At the HSE06 hybrid DFT level, LiMn2O2(SO4)2 in P1 shows a sizes of the largest moments within atomic spheres (Mn) of 3.15 μB and a sizes of the largest moments within atomic spheres (O) of 0.57 μB.

At the r2SCAN + spin-orbit coupling level, K3Sc3ZrSe8 in R-3m shows a valence spin splitting of 0.00 meV, a valence spin splitting coefficient α of 0.00 eV Å, a conduction spin splitting of 0.00 meV and a conduction spin splitting coefficient α of 0.00 eV Å.